Task: estimate the transition-state theory with Eckart tunneling on ωB97M-V//ωB97X-D3(BJ) result for the gas-phase ligand exchange BBr3 + Al(N(CH3)2)3 → BBr2N(CH3)2 + Al(N(CH3)2)2Br (remark: not checked against measurements; in ωB97M-V at 300 °C it's limited by collisions, so only an upper bound; overstated, as the saddle lies below the reactants; the pair may be trapped as a complex).
Answer: log10 of the rate constant in cm³ molecule⁻¹ s⁻¹ (100 °C, high-pressure limit) -9.7, log10 of the rate constant in cm³ molecule⁻¹ s⁻¹ (200 °C, high-pressure limit) -9.6, log10 of the rate constant in cm³ molecule⁻¹ s⁻¹ (300 °C, high-pressure limit) -9.6 and log10 of the rate constant in cm³ molecule⁻¹ s⁻¹ (400 °C, high-pressure limit) -9.5

Task: estimate the r2SCAN+rVV10 result for an orthorhombic (Pca2_1) Hf0.5Zr0.5O2(001) ferroelectric capacitor with Ti-terminated TiN(111) electrodes at zero bias (8 cation planes thick, ordered alloy, rock-salt TiN strained to fit the film, abrupt single-domain model, polarization counted from cubic fluorite, with Mo in place of the metal of the electrode's first plane at its top interface, polarized away from the top interface, at the interface that the polarization points toward) (remark: not checked against measurements; the film became distorted at an interface; the film reconstructed here).
Answer: distance from the film's outermost cations to the electrode's first plane 2.64 Å, buckling of the electrode's first plane 0.22 Å, Bader charge of the nearer half of the electrode 5.62 e/nm², mean Bader charge of the film's outermost O -1.41 e and greatest height of the film's O beyond its outermost cations 1.57 Å